Computed values

Formula & Symmetry & Case & Theory & Remark & Result \\
\hline
amorphous In-Ga-Zn oxide (In:Ga:Zn = 4:2:3) & - & O atom (of those within 4 Å) whose 1s level changes most at an O vacancy (charge 0) & r2SCAN with a full core hole & such values missed their lab check; a learned potential made the glass; some sites may ionize in a larger cell; some sites include a lasting rearrangement of the glass & site-averaged O K-edge XANES onset energy (23 sites, 0.25 Mb cross-section criterion, 1 eV broadening, energy scale aligned with the measured ZnO peak) 531.46 eV; O K-edge XANES onset energy (minimum across 23 sites, 0.25 Mb cross-section criterion, 1 eV broadening, energy scale aligned with the measured ZnO peak) 530.71 eV; 23-site maximum of the O K-shell photoabsorption threshold E$_{th}$ (0.25 Mb crossing, 1 eV smearing, calibrated to the experimental ZnO peak position) 532.35 eV; 1σ spread in the O K-edge onset energy across 23 sites 0.43 eV; arithmetic mean of the oxygen K-edge onsets of the 3 sites with bonds to 2 indium, 1 gallium and 1 zinc atoms (defined at 0.25 Mb, 1 eV spectral broadening, energy axis calibrated with the measured ZnO peak) 531.80 eV; O K-edge XANES onset at 0.25 Mb (mean of the 4 sites with 3 In and 1 Zn nearest neighbours, broadened by 1 eV, energy scale aligned to the measured ZnO peak) 531.28 eV \\
platinum dialuminide & Fm$\bar{3}$m, #225 & suspended 1.15 nm diameter [100]-oriented nanowire, 36 atoms/cell, cell formula Al$_{24}$Pt$_{12}$, 300 K, I ∥ wire axis & RPBE on rescaled r2SCAN geometries & not checked against measurements; partly reconstructed from the ideal cut & ballistic conductance 5.87 G₀; ballistic Landauer conductance per cross-sectional area G/A 0.424 ×10¹⁵ S/m²; ballistic conductance per area normalized to the bulk value 0.472; electrical conductivity normalized to the bulk value for the same constant relaxation time 0.238 \\
amorphous Ga-Zn oxide (Ga:Zn = 5:1) & - & 16 O atoms (those within 4 Å of the defect) at an O vacancy with one H 2.1 Å away (charge -1; as H on metal; the missing O was bonded to 3 Ga; the metals nearest to the vacant site are Ga at 1.5 Å, Ga at 1.7 Å, Ga at 2.5 Å, Ga at 3.5 Å and Zn at 3.5 Å) & r²SCAN & not checked against measurements; a learned potential made the glass; metals trap two of the electrons; without the cell's charged background, about 0.2 eV higher per unit of positive charge & initial-state contribution to the mean oxygen 1s binding-energy shift from the same atoms in the absence of the defect -0.27 eV \\
second transition state in the aqueous cleavage of the Si-N bond of Si(NHSiH$_3$)(NH$_2$)$_2$-NH$_2$ (a silicon nitride cluster model) by OH⁻ with N(CH$_3$)$_4$⁺ & - & 3 further explicit waters, etchant at 1 mol/L, its parts already together, associative path; at this point: H transfer & B3LYP-D4/C-PCM & - & d(Si–N) for the bond to the leaving group 1.773 Å; imaginary frequency (absolute value) 997 cm^-1 \\
gaseous Y(CH3O)Cl2 & - & - & ωB97X-D3(BJ) & - & electric dipole magnitude 3.34 D \\
Ba-doped polar orthorhombic Hf$_{0.75}$Zr$_{0.25}$O$_2$ (Pca2₁) with Ba on 6.25% of cation sites and charge-compensating vacancies on 3.12% of O sites & - & no applied stress, random alloy modelled by one Hf$_{23}$Zr$_7$Ba$_2$O$_{62}$ SQS, single-domain, axis convention: 1 the longest axis, 3 parallel to P on the fluorite-referenced branch & r²SCAN & not checked against measurements & stiffness matrix element C44 88 GPa; stiffness matrix element C55 76 GPa; stiffness matrix element C66 103 GPa \\
Ca-substituted Pbca HfO$_2$ (antipolar orthorhombic), Ca/(all cations) = 6.25%, compensating O vacancy site fraction = 3.12% & - & epitaxially strained to the (001) plane of the polar phase at -2% biaxial strain, in its own lowest-energy orientation, single Hf$_{30}$Ca$_2$O$_{62}$ SQS & PBEsol & not checked against measurements & minimum pseudocubic lattice parameter 4.921 Å; intermediate pseudocubic lattice parameter 5.133 Å; longest pseudocubic lattice parameter 5.248 Å \\
fragmentation of adsorbed SiH$_3$CH$_3$ into adsorbed SiH$_2$CH$_3$ and one hydrogen adatom on the Si-terminated (111) face of C54 TiSi$_2$ precovered with iodine at an areal density of 5.9 atoms/nm² & - & supercell area of 1.36 nm² & harmonic transition-state theory on optB88-vdW//rev-vdW-DF2 & the same calculation in rev-vdW-DF2 missed its lab check on clean surfaces' barriers; the layer has a lower arrangement that the search missed; the layer rearranges into a higher form than its reference, and a lower one may exist & log10(k$_f$/s⁻¹) at 200 °C 2.0; log10(k$_f$/s⁻¹) at 300 °C 3.5; log10(k$_f$/s⁻¹) at 400 °C 4.6; log10(reaction probability per collision from the gas) at 300 °C, site blocking by the layer ignored -7.8 \\
monoclinic HfO2 & P21/c & Lu on Hf's site next to interstitial Li, charge +1, spin 1/2, about C1 symmetry, nucleus: Lu with 7 O at 2.18 to 2.31 Å and 1 Li at 2.60 Å, part of the defect, 2.31 Å from the atom with the most spin & HSE06 & the isotropic part lacks core polarization & ¹⁷⁵Lu isotropic hyperfine parameter a -28.3 MHz; anisotropic ¹⁷⁵Lu hyperfine constant b (A∥ = a + 2b) 0.48 MHz \\
a-InGaO (In:Ga = 2:1) & - & O atom (bonded to 2 In and 1 Ga; to 3 In without the defect; 3.13 Å from the defect) at an O vacancy holding two H (charge 0; as two H on metals; the missing O was bonded to 2 In and 1 Ga; nearest metals Ga at 1.9 Å, In at 2.0 Å, In at 2.1 Å, In at 3.4 Å and In at 3.8 Å) & r²SCAN & not checked against measurements; a learned potential made the glass; the structure isn't a minimum in HSE06; includes a lasting rearrangement of the glass; with the core hole its sign may differ & O 1s BE shift (initial state only) vs. mean O BE of the defect-free film -0.42 eV; initial-state ΔBE(O 1s) vs. the same atom without the defect -0.03 eV \\
SiO$_2$(101) (α-cristobalite, 4.9 single silanols/nm²) & - & band of the O-H stretch of hydrogen-bonded OH bonded to Si (one mode per cell) at the reacting site after the step O-HfCl2(OH)* + H2O → O-HfCl(OH)2* + HCl (earlier: HfCl4 binds at O-H and loses Cl as HCl, then H2O replaces the grafted group's Cl with OH, releasing HCl), 1.6 nm² surface cell & r2SCAN+rVV10 & such values missed their lab check in r2SCAN+rVV10; the product may have lower forms & harmonic frequency ω 3359 cm^-1; harmonic freq. (deuterated, H → D) 2454 cm^-1 \\
reaction Pt(acac)2(g) + 6 O2(g) → Pt(s) + 6 CO2(g) + 4 CO(g) + 7 H2(g) & - & acac: acetylacetonate & optB88-vdW//rev-vdW-DF2 & this method missed its lab check, putting depositions too far uphill & ΔE$_{el}$ for the reaction -18.77 eV; reaction free energy at 200 °C with each gas at 1 bar -26.53 eV; reaction free energy at 300 °C with each gas at 1 bar -27.84 eV; reaction free energy at 400 °C with each gas at 1 bar -29.16 eV \\
β-Si$_3$N$_4$(0001) with 6.0 Si-H and 6.0 NH per 100 Å² & - & etch step (*N)2(*NH)SiH + HF(g) + HF(g) → (*N)2SiHF···*NH2 + HF(g) (HF adding across the Si-N back bond (to *NH), with a second HF as the proton's relay), cell area 1.50 nm² & transition-state theory on HSE06-D3(BJ)//r2SCAN+rVV10 with a ωB97M-V cluster correction & r2SCAN+rVV10 missed its lab check on barriers; the products lie above the transition state & log10(k/s⁻¹) for barrier crossing from the adsorbed state at 25 °C 1.6; log10(k/s⁻¹) for barrier crossing from the adsorbed state at 250 °C 6.0; log10(k/s⁻¹) for barrier crossing from the adsorbed state at 600 °C 8.2 \\
a-GaZnO (Ga:Zn = 1:2) & - & Ga atom (bonded to 4 O; 3.43 Å from the defect) at interstitial H (charge -1; as a hydroxyl; nearest metals Ga at 2.4 Å, Ga at 2.6 Å, Zn at 2.6 Å, Zn at 2.8 Å and Zn at 3.0 Å) & r²SCAN & such values missed their lab check; a learned potential made the glass; metals trap two of the electrons, and in HSE06 such forms are almost never as stable as charge +1 & ⁷¹Ga C_Q 18.7 MHz; EFG asymmetry parameter η 0.73 \\
Au & Fm-3m & interstitial O at the 1/2⟨110⟩ 60° dislocation, Burgers vector 1/2⟨110⟩, line along ⟨110⟩, glide plane (111), one defect per 8.7 Å of line & RPBE on PBEsol geometries & the same calculation in r2SCAN missed its lab check in other metals & defect–dislocation binding energy, positive for attraction 0.43 eV \\
In$_2$O$_3$ in the amorphous state & - & O atom (neighbours In at 2.08 Å (which has 5 O), In at 2.16 Å (5 O), In at 2.23 Å (5 O), In at 2.24 Å (4 O); 2.61 Å from the defect) at an O vacancy (charge 0; the missing O was bonded to 4 In; nearest metals In at 1.7 Å, In at 2.0 Å, In at 2.3 Å, In at 2.7 Å and In at 3.4 Å) & r²SCAN & not checked against measurements; a learned potential made the glass; with the core hole its sign may differ & O 1s BE shift (initial state only) vs. mean O BE of the defect-free film 0.73 eV; initial-state ΔBE(O 1s) vs. the same atom without the defect 0.25 eV \\
perovskite CaTiO3 with 1 Zn for Ti and 2 La for Ca in 8 formula units & - & lowest arrangement found, stress-free, space group P1, pseudocubic axes a ≤ b ≤ c & PBEsol on r2SCAN+rVV10 geometries & this method missed its lab check & ε$_∞$,aa 5.97; clamped-ion permittivity along the b axis 5.89; high-frequency dielectric constant along c 5.88 \\
EtSH adsorbed on chlorinated α-Al2O3(0001), with 5.1 terminal Cl and 5.1 bridging OH per nm² & - & undissociated, 0.73 molecules/nm² & r2SCAN+rVV10 & - & Q$_{Bader}$(adsorbate), net 0.08 e; ΔE$_{vac}$ on adsorption -0.65 eV \\
interstitial H near the interface of SiO2 on relaxed Si0.75Ge0.25(001) & - & depth 8.6 Å in Si$_{0.75}$Ge$_{0.25}$ (interface 1), 2-fold Si coordination for q = +1, 1-fold for q = -1 & r²SCAN & one site in one model; its depth differs with its charge; the same calculation in HSE06 missed its lab check & (+1/-1) charge transition level above the VBM of Si$_{0.75}$Ge$_{0.25}$ 0.31 eV \\
rhombohedral LAO & - & Ag at the Al position (AgAl), chemical potentials referenced to the elemental phases & HSE06 & not checked against measurements & formation energy with the Fermi level at midgap 10.32 eV; defect charge state q (E$_F$ at midgap) -1 e; charge-state +2 formation energy (E$_F$ at the VB maximum) 8.56 eV; charge-state +1 formation energy (E$_F$ at the VB maximum) 9.55 eV; charge-state 0 formation energy (E$_F$ at the VB maximum) 10.76 eV; charge-state -1 formation energy (E$_F$ at the VB maximum) 13.06 eV \\
yttrium and molybdenum co-doped tetragonal-phase ZrO$_2$ (P42/nmc), at 6.25% and 3.12% of cation sites, respectively & - & zero external stress, random alloy modelled by one Zr$_{29}$Y$_2$MoO$_{64}$ SQS & r2SCAN+rVV10 & not checked against measurements & theoretical bandgap (counting any defect levels) 2.78 eV \\
Cl-terminated Si(100)-(2×1) (initially one Cl per dimer atom) with 0.8 Cl atoms per nm² replaced by F & - & recoil ejection of SiF from the surface, outward momentum normal to the surface imparted to the entire SiF moiety, attached via 3 Si–Si bonds with its Si lying 1.95 Å beneath the topmost atom, 1.18 nm² simulation cell, 0 K & r2SCAN molecular dynamics & not checked against measurements & kinetic energy left in the outward centre-of-mass motion of SiF once free of the surface, estimated for a recoil of 8.288 eV 0.51 eV; kinetic energy left in the outward centre-of-mass motion of SiF once free of the surface, estimated for a recoil of 9.054 eV 1.74 eV \\
amorphous In-Ga-Zn-O (In:Ga:Zn = 3:2:1) & - & In atom (with a share of the trapped electrons; neighbours O at 2.19, 2.20, 2.25, 2.33 and 2.50 Å; nearest metal In at 2.95 Å; 2.49 Å from the defect) at an O vacancy holding one H (charge -1; as H on metal; the missing O was bonded to 1 In, 1 Ga and 1 Zn; nearest metals In at 1.9 Å, Ga at 2.0 Å, Zn at 2.4 Å, In at 2.5 Å and Ga at 3.0 Å) & r²SCAN & a learned potential made the glass; it may ionize in a larger cell; metals trap two of the electrons, and in HSE06 such forms are almost never as stable as charge +1; includes a lasting rearrangement of the glass & increase in s-electron count within the atomic sphere relative to the same atom without the defect 0.08 \\
HZO & Pc, #7 & La at the Hf position adjacent to Ta at the Hf position (LaHf–TaHf), polar orthorhombic phase, Hf and Zr in alternate (001) planes, charge -1, spin 1/2, about C1 symmetry, nucleus: Hf with 7 O at 2.04 to 2.27 Å, 5.11 Å from the atom with the most spin & r2SCAN on HSE06 geometries & hardly checked against measurements for such a metal; the isotropic part lacks core polarization & ¹⁷⁷Hf Fermi contact hyperfine interaction 1.36 MHz; axial part (A∥ − A$_{iso}$)/2 of the ¹⁷⁷Hf hyperfine tensor 0.04 MHz \\
Ti(OiPr)4 adsorbed on bare In0.5Ga0.5As(110) & - & undissociated, 0.51 molecules/nm² & r2SCAN+rVV10 & the alloy is an ordered stand-in & minimum Ti-As distance between adsorbate Ti and surface As 3.10 Å; minimum O-In distance between adsorbate O and surface In 2.33 Å; minimum O-Ga distance between adsorbate O and surface Ga 2.07 Å; maximum adsorption-induced Ti–O bond length change 0.118 Å; maximum adsorption-induced C–O bond length change 0.055 Å \\
•N≡Al2Ga dangling bond with an added H, near the interface of Si$_3$N$_4$ on polar-face Al$_{0.25}$Ga$_{0.75}$N & - & distance from interface 2 1.0 Å, within Al$_{0.25}$Ga$_{0.75}$N, (000$\bar{1}$) N-face in contact with Si$_3$N$_4$ & r²SCAN & one site in one model; this method missed its lab check & N-H bond distance, charge state 0 1.026 Å; harmonic N-H stretch wavenumber, charge state 0 3360 cm^-1; N-H stretching-mode wavenumber including anharmonicity, charge state 0 3202 cm^-1; harmonic vibrational frequency of the N-D stretch, charge 0 2455 cm^-1; anharmonic N-D stretch wavenumber at charge state 0 2371 cm^-1 \\
Si substituted for Al at the metastable coincidence heterointerface between Al-terminated (001)-oriented θ-CuAl$_2$ and Ta-terminated (0001)-oriented WC-prototype TaN & - & solute coverage 1 atom per 1.08 nm², 3:15 coincidence cell, 15° rotation, TaN strained 0.1% and -3.7% & RPBE & the same calculation in r2SCAN missed its lab check; an idealized interface, with no sites tried inside the TaN; the clean interface may be only metastable; the fracture surfaces are metastable; the conductor would break within itself first & Rice-Wang change in work of separation per solute atom, solute on the TaN fracture surface (negative if embrittling) -0.82 eV \\
a-GaZnO (Ga:Zn = 2:1) & - & O atom (of those within 4 Å) whose 1s level changes most at an O vacancy holding one H (charge -1; with two electrons trapped on metals) & HSE06 ΔSCF on r2SCAN geometries & not checked against measurements; a learned potential made the glass; without the cell's charged background, about 0.2 eV higher per unit of positive charge; some sites may ionize in a larger cell; some sites include a lasting rearrangement of the glass & ΔE$_B$(O 1s) relative to the O average in the defect-free film (mean of 26 sites) -0.47 eV; O 1s core-level binding energy shift relative to the O average in the defect-free film (minimum over 26 sites) -1.31 eV; ΔBE(O 1s) relative to the O mean in the defect-free film (max of 26 sites) 0.64 eV; O 1s core-level binding energy shift relative to the O average in the defect-free film, averaged over the 11 sites bonded to 2 Ga and 1 Zn -0.55 eV; O 1s core-level binding energy shift relative to the O average in the defect-free film, averaged over the 3 sites bonded to 2 Ga and 2 Zn -0.35 eV; average O 1s chemical shift for oxygen bonded to 3 Ga (7 sites, relative to the mean oxygen binding energy in the defect-free film) -0.06 eV \\
metal-insulator-metal stack of monoclinic (010) HfO$_2$ with (001) TiN electrodes and an additional oxygen dose of 7.5 × 10¹⁴ atoms/cm² & - & interstitial H (2.1 Å into the monoclinic HfO2(010) from the electrode's outer plane; nearest its centre are H at 0.0 Å, O at 1.0 Å and O at 1.7 Å) in a stack & PBEsol on r2SCAN geometries & atoms' shifts narrowly missed their lab check; one small model of the interface & defect-induced O 1s BE shift in the initial-state approximation (one atom, 1.0 Å from the defect center) 0.67 eV; defect-induced O 1s BE shift in the initial-state approximation (one atom, 1.7 Å from the defect center) 0.08 eV; defect-induced O 1s BE shift in the initial-state approximation (one atom, 2.2 Å from the defect center) 0.08 eV; defect-induced O 1s BE shift in the initial-state approximation (one atom, 2.4 Å from the defect center) 0.06 eV; defect-induced Ti 2p BE shift in the initial-state approximation (one atom, 2.5 Å from the defect center) 0.07 eV; defect-induced N 1s BE shift in the initial-state approximation (one atom, 2.5 Å from the defect center) 0.16 eV \\
Si2N2O & Cmc21 & Fe on Si's site, net spin 4 μB at charge 0 and 5 μB at charge -1 & r²SCAN & such barriers missed their lab check, and real ones can be far lower & Marcus barrier for hole capture in charge state -1 0.03 eV \\
amorphous In-Ga oxide (In:Ga = 1:5) & - & Ga atom (bonded to 4 O; to 5 O without the defect; 2.37 Å from the defect) at an O vacancy (charge 0; the missing O was bonded to 3 Ga; nearest metals Ga at 1.9 Å, Ga at 2.2 Å, Ga at 2.4 Å, Ga at 2.6 Å and Ga at 3.9 Å) & LAK on r2SCAN geometries & such values missed their lab check; a learned potential made the glass & ⁷¹Ga C_Q 27.0 MHz \\
a single Re adatom on bare AlN(10-10) & - & unreacted with the surface & r2SCAN+rVV10 & this method missed its lab check & adsorption energy relative to the isolated gas-phase atom (positive = exothermic) 2.72 eV \\